DFT results

When the reaction RuI3* → RuI2* + I* on Ru(0001) is calculated with optB88-vdW//rev-vdW-DF2 (remark: this method puts whole depositions too far uphill), the reaction energy (each species adsorbed separately) is -0.28 eV.

We ran r2SCAN with HSE06 band edges on Mg on Si's site in Si2CN4 (Aea2) (with the pure elements as reservoirs) (remark: not converged with the cell's size; not checked against measurements) and found that its formation energy with Fermi level in mid gap is 1.95 eV and its most stable charge with Fermi level in mid gap is -2 e.